ZrPd2Zn3 in P6/mmm was studied in r²SCAN, where its incompressibility equals 144 GPa.

Within HSE06, Ba4P2O in I4/mmm is found to have a theoretical energy band gap of 1.28 eV.